Calculated properties

Task: estimate the RPBE//rev-vdW-DF2 result for the reaction Ru(cymene)(chd)* → Ru(cyclo[C(CH(CH3)2)CHCHC(CH2)CHCH])(chd)* + H* on Ru(0001) precovered with 0.6 cymene per nm² (1.59 nm² cell, chd: 1,3-cyclohexadiene, cymene: p-cymene).
Answer: energy of the transition state less that on the clean surface, both relative to the gas 0.70 eV

Task: estimate the optB88-vdW//rev-vdW-DF2 result for HCOOH(a) → HCO(a) + OH(a) on Rh(111) precovered with 9.9 × 10¹⁴ CO/cm² (slab area 1.01 × 10⁻¹⁴ cm² per cell) (remark: the same calculation in rev-vdW-DF2 missed its lab check on clean surfaces' barriers; the barrier may be too high, as the path starts above the reactants' lowest state; the clean surface's value is doubtful).
Answer: energy of the transition state less that on the clean surface, both relative to the gas 0.77 eV

Task: estimate the r2SCAN+rVV10//rev-vdW-DF2 result for the reaction H2* → 2 H* on Mo(110) precovered with 1.1 PhEt per nm² (1.75 nm² cell, PhEt: ethylbenzene) (remark: the same calculation in rev-vdW-DF2 missed its lab check on clean surfaces' barriers; the clean surface's cell may differ in width).
Answer: energy of the transition state less that on the clean surface, both relative to the gas 0.01 eV

Q: What does optB88-vdW//rev-vdW-DF2 give for the reaction Ir(EtCp)(chd)* → Ir(cyclo[CH2CHCHCHCHCH])(EtCp)* + H* on Ir(111) precovered with 7.4 O per nm² (1.61 nm² cell, chd: 1,3-cyclohexadiene) (remark: the same calculation in rev-vdW-DF2 missed its lab check on clean surfaces' barriers; it binds differently on the clean surface)?
A: The energy of the transition state less that on the clean surface, both relative to the gas is 0.00 eV.